Calculated properties

According to PBEsol, Pb3SnTi2O9 [Pm] has an enthalpy of formation of -2.06 eV/atom.
According to PET-MAD-S 1.6+D3(BJ) (machine-learned potential), β-InSe [P63/mmc] (-1% uniaxial strain along [0001]) has a frequency of the lowest Γ-point optical mode (negative values denote imaginary frequencies) of 18.88 cm⁻¹.
At the r2SCAN level, Al2 Ga3 Zr3 [#47] shows an atomic volume of 18.1 Å3/atom.
According to HSE06, Li4 O4 Rh1 [#87] has a magnetic moment per atom of 0.33 μ_B/atom.
According to HSE06, Ac1 Cs1 S2 [#194] has a bulk modulus of 35 GPa.
According to PBEsol, Cu1 Hg1 Te3 Tl1 [#8] (in the CuHgInTe3 lattice) has a bulk modulus of 50 GPa.
According to BEEF-vdW, Co6 Ru1 [#12] has a mean density of states in a window of roughly ±0.2 eV centred on E_F of 1.466 states/eV per atom, a spin polarization around the Fermi energy of -29.86 % and a largest on-site spin moment of 1.626 μ_B.
According to PBEsol, Ba1 Hg1 Pb1 Sr1 [#216] has a polycrystalline longitudinal elastic wave velocity v_l of 2.702 km/s, a polycrystalline transverse sound velocity of 1.566 km/s and a Debye temperature from elastic constants of 159.3 K.